BaRu(BO3)2 (R-3)
functional: DFT (r2SCAN)
largest sphere-integrated spin magnetic moment: 1.16 μ_B

Pu2SiO5 (C2/c)
functional: r²SCAN+U
largest sphere-integrated spin magnetic moment: 4.39 μ_B
relative energy of the lowest-lying non-altermagnetic spin structure (lowest altermagnet taken as zero): -1.3 meV per magnetic atom